{"compound": "gaseous Co(MeCp)(chd)⁻", "system": "doublet, anion of: (1,3-cyclohexadiene)(methylcyclopentadienyl)cobalt", "method": "ωB97M-V//ωB97X-D3(BJ)", "electronic energy of the quartet relative to the doublet [eV]": 0.23}
{"compound": "bare β-Si3N4(10-10)", "system": "S atom (bonded to H and C, and to Si of the surface) of intact adsorbed EtSH, coverage 0.76 per nm²", "method": "PBEsol ΔSCF on r2SCAN+rVV10 geometries", "remark": "its lab check passed, but had no case like this", "S 2p3/2 core-level binding energy (CLBE, from the surface's pre-adsorption vacuum level, aligned to one measured peak) [eV]": 171.15}